[HISS] amorphous indium zinc oxide (In:Zn = 1:1 in atomic ratio) with interstitial hydrogen, mean over samples, E_F = E_c, versus ½H₂ (remark: a learned potential made the glass; not checked against measurements): ΔE_f of the most stable configuration among the sites, q = +1 = -1.10 eV, defect formation energy at the lowest-energy site (q = -1, only the hydride counted for q = -1) = 0.46 eV
[HSE06 (relaxed in HSE06)] low-density a-InGaZnO₄ containing one V_O, ρ = 5.24 g cm⁻³, model 6 (168 atoms/cell), Fermi level at E_C, reservoir ½O₂ (remark: a learned potential made the glass; not checked against measurements): ΔE_f of the most stable configuration among the sites, q = 0 = 2.45 eV
[DD-PBE0] vacant O site in amorphous In–Ga–Zn oxide (In:Ga:Zn = 1:2:1), model 5 (171 atoms/cell), Fermi level at E_C, reservoir ½O₂ (remark: a learned potential made the glass; not checked against measurements; corrected for the glass's own relaxation): ΔE_f of the most stable configuration among the sites, q = +2 = 3.81 eV, ΔE_f of the most stable configuration among the sites, q = 0 = 2.37 eV
[HSE06 (relaxed in HSE06)] O vacancy in amorphous Ga–Zn–O with a cation ratio Ga:Zn of 5:1, model 1 (174 atoms/cell), Fermi level at E_C, reservoir ½O₂ (remark: a learned potential made the glass; not checked against measurements): ΔE_f of the most stable configuration among the sites, q = 0 = 2.75 eV